* PtPdGeSi (No. 6), gallium substitutional on germanium (site 2 of 2), x_Ga = 12.5%: DFT-r2SCAN lattice constant a 5.671 Å, lattice constant b 3.577 Å, lattice constant c 6.154 Å, mean distance from the doped site to its 8 nearest neighbours 2.677 Å, change in volume per atom -0.299 %
* VWCN (No. 160), (11-20) facet, 6.1 Å thin film: DFT-PBE density of states within about 0.2 eV of the Fermi level 0.497 states/eV per atom